Simulation summary

1. (112̄0) La₂AuZnSi₂ surface [#187], 8.5 Å film: r2SCAN surface energy σ 1.3 J/m2
2. (101) Sc₅AuCu₄ surface [#123], 12.7 Å film: r2SCAN+D3(BJ) surface energy σ 2.0 J/m2